Computed values

formula	symmetry	method	result
Ru2Ni3Ag	P4/mmm	GGA-PBEsol	C33 288.5 GPa; C44 125.3 GPa; ν (Hill average) 0.304; polycrystalline P-wave velocity 5.800 km/s; transverse wave speed c_T in a polycrystalline solid 3.076 km/s; Debye characteristic temperature from elastic data 441.9 K
tetragonal Fr2MoOCl5	No. 107	HISS	C33 16.60 GPa; C44 5.93 GPa; maximum local spin moment 0.495 μ_B; ν (Hill average) 0.279; polycrystalline P-wave velocity 1.946 km/s; transverse wave speed c_T in a polycrystalline solid 1.077 km/s
ZrTi2Al2	P4/mbm	GGA-PBEsol	C33 172.7 GPa; C44 88.83 GPa; ν (Hill average) 0.236; polycrystalline P-wave velocity 6.858 km/s; transverse wave speed c_T in a polycrystalline solid 4.033 km/s; Debye characteristic temperature from elastic data 513.3 K
tetragonal CaAg2GaGe (calcium silver gallium germanide)	No. 107	HSE	C33 102.2 GPa; C44 28.33 GPa; ν (Hill average) 0.327; polycrystalline P-wave velocity 3.939 km/s; transverse wave speed c_T in a polycrystalline solid 1.998 km/s; Debye characteristic temperature from elastic data 242.3 K
tetragonal lanthanum silver oxysulfide	No. 129	r²SCAN	C33 96.64 GPa; C44 32.02 GPa; ν (Hill average) 0.293; polycrystalline P-wave velocity 4.482 km/s; transverse wave speed c_T in a polycrystalline solid 2.424 km/s; Debye characteristic temperature from elastic data 303.1 K
rhombohedral intermetallic RuCu5	No. 155	GGA-PBEsol	C33 317.6 GPa; C44 45.00 GPa; directionally averaged bare plasma frequency 3.011 eV; Drude plasma frequency for light polarized in the basal plane 3.247 eV; c-axis Drude plasma frequency 2.473 eV; mean ρ_0 × λ over crystal directions 13.43 10⁻¹⁶ Ω m²
trigonal SnPb3Ge4 (tin lead germanide)	No. 156	DFT-LDA	C33 92.39 GPa; C44 19.97 GPa; ν (Hill average) 0.294; polycrystalline P-wave velocity 3.255 km/s; transverse wave speed c_T in a polycrystalline solid 1.758 km/s; Debye characteristic temperature from elastic data 191.0 K
tetragonal MoTi4C5 (molybdenum titanium carbide)	No. 87	GGA-PBEsol	C33 641.1 GPa; C44 188.5 GPa; ν (Hill average) 0.206; polycrystalline P-wave velocity 9.923 km/s; transverse wave speed c_T in a polycrystalline solid 6.039 km/s; Debye characteristic temperature from elastic data 925.5 K
tetragonal CaSrZnN2 (calcium strontium zinc nitride)	No. 107	GGA-PBEsol	C33 202.6 GPa; C44 24.19 GPa; ν (Hill average) 0.279; polycrystalline P-wave velocity 5.579 km/s; transverse wave speed c_T in a polycrystalline solid 3.091 km/s; Debye characteristic temperature from elastic data 396.6 K
MgSc3Ag2	P4/mmm	GGA-PBEsol	C33 68.15 GPa; C44 52.05 GPa; ν (Hill average) 0.312; polycrystalline P-wave velocity 4.595 km/s; transverse wave speed c_T in a polycrystalline solid 2.399 km/s; Debye characteristic temperature from elastic data 292.3 K
trigonal ZrW3S7Se	No. 156	rVV10	C33 56.39 GPa; C44 17.54 GPa; ν (Hill average) 0.219
Ti2NbRh3	P4/mmm	GGA-PBEsol	C33 293.0 GPa; C44 80.13 GPa; directionally averaged bare plasma frequency 4.776 eV; Drude plasma frequency for light polarized in the basal plane 5.118 eV; c-axis Drude plasma frequency 4.004 eV; mean ρ_0 × λ over crystal directions 8.448 10⁻¹⁶ Ω m²
tetragonal Ti2GeAsTe2	No. 115	rVV10	C33 43.40 GPa; C44 17.39 GPa; ν (Hill average) 0.244
Ag3Sc2Au2Zn	P-4m2	GGA-PBEsol	C33 147.1 GPa; C44 66.18 GPa; ν (Hill average) 0.352; polycrystalline P-wave velocity 4.005 km/s; transverse wave speed c_T in a polycrystalline solid 1.916 km/s; Debye characteristic temperature from elastic data 248.4 K
trigonal Hf2SnS3Se3	No. 156	rVV10	C33 39.71 GPa; C44 10.31 GPa; ν (Hill average) 0.246
tetragonal ordered Hf0.5Zr1.5P	No. 107	GGA-PBEsol	C33 300.5 GPa; C44 67.71 GPa; ν (Hill average) 0.304; polycrystalline P-wave velocity 5.451 km/s; transverse wave speed c_T in a polycrystalline solid 2.891 km/s; Debye characteristic temperature from elastic data 368.9 K
rhombohedral Ba2AuO2Br	No. 166	GGA-PBEsol	C33 65.38 GPa; C44 11.99 GPa; ν (Hill average) 0.362; polycrystalline P-wave velocity 3.224 km/s; transverse wave speed c_T in a polycrystalline solid 1.501 km/s; Debye characteristic temperature from elastic data 169.4 K
tetragonal AgHg2AlS4 (silver mercury aluminum sulfide)	No. 121	GGA-PBEsol	C33 76.84 GPa; C44 24.35 GPa; ν (Hill average) 0.376; polycrystalline P-wave velocity 3.876 km/s; transverse wave speed c_T in a polycrystalline solid 1.728 km/s; Debye characteristic temperature from elastic data 204.4 K
Li2AgAs	P63/mmc	GGA-PBEsol	C33 84.54 GPa; C44 18.34 GPa; ν (Hill average) 0.278; polycrystalline P-wave velocity 4.195 km/s; transverse wave speed c_T in a polycrystalline solid 2.328 km/s; Debye characteristic temperature from elastic data 302.6 K
hexagonal potassium metagallate	No. 194	DFT-LDA	C33 257.5 GPa; C44 55.80 GPa; ν (Hill average) 0.281; polycrystalline P-wave velocity 6.656 km/s; transverse wave speed c_T in a polycrystalline solid 3.674 km/s; Debye characteristic temperature from elastic data 537.4 K
RbCsMgCl4	I4mm	GGA-PBEsol	C33 38.60 GPa; C44 5.63 GPa; ν (Hill average) 0.297; polycrystalline P-wave velocity 3.341 km/s; transverse wave speed c_T in a polycrystalline solid 1.795 km/s; Debye characteristic temperature from elastic data 193.2 K
Zr4Sn2CN	P-3m1	HSE	C33 262.8 GPa; C44 96.60 GPa; ν (Hill average) 0.253; polycrystalline P-wave velocity 5.926 km/s; transverse wave speed c_T in a polycrystalline solid 3.407 km/s; Debye characteristic temperature from elastic data 434.1 K
ZrMo2SiC4	P3m1	HSE	C33 320.7 GPa; C44 67.69 GPa; ν (Hill average) 0.328; polycrystalline P-wave velocity 7.342 km/s; transverse wave speed c_T in a polycrystalline solid 3.712 km/s; Debye characteristic temperature from elastic data 531.0 K
tetragonal Co2NbSi2 (cobalt niobium silicide)	No. 139	GGA-PBEsol	C33 389.7 GPa; C44 107.7 GPa; ν (Hill average) 0.276; polycrystalline P-wave velocity 7.309 km/s; transverse wave speed c_T in a polycrystalline solid 4.065 km/s; Debye characteristic temperature from elastic data 581.1 K